Calculated properties

GGA-PBE gives Ga₂AlAsSb₂ (space group P3m1, no. 156) a cell volume per atom of 28.0 A^3/atom.
PET-OMat-S (machine-learned potential) predicts that Zn₂GeSiN₄ (space group Pc, no. 7) has a frequency of the lowest Γ-point optical mode (negative values denote imaginary frequencies) of 127.3 1/cm.
revTPSS gives LiLu4AlSe8 (space group F-43m) (+2.4% biaxial strain in the (110) plane) a hole effective mass (harmonic mean over directions) of 0.412 m_0.
GGA-PBEsol gives GaAl₃As₄ (space group Amm2, no. 38) (+3% strain along [100], no Poisson relaxation) a strain energy of 8.071 meV per atom and a stress along the uniaxial loading direction (positive for tension) of 3.705 GPa.
HSE06+D4 predicts that In4Al2P3Sb3 (space group Cm) (on the lattice of In4Al2P3As3) has a theoretical lowest direct bandgap of 1.057 eV.
HSE gives TiSn₃S₃Se₅ (space group Pm, no. 6) (remark: doubtful: so small a gap may close between the k-points) a theoretical E_gap of 0.04 eV.
GGA-PBE gives WSn₂ (space group P6₂22, no. 180) an a of 5.247 Å, a c of 7.524 Å, a mass density of 11.70 g/cm³ and an average nearest-neighbor distance ⟨dNN⟩ of 2.924 Å.
LDA gives Mn₂ZnTe₃ (space group P3̄m1, no. 164) (-1% [0001] uniaxial strain) a cell volume per atom of 20.8 A^3/atom.